At the HSE06 at r2SCAN's lattice level, Si_{Ge} in alpha-quartz germania (P3121) (charge 0, C2 symmetry) shows a mean Si–O distance (defect Si to 4 O neighbours) of 1.622 angstrom.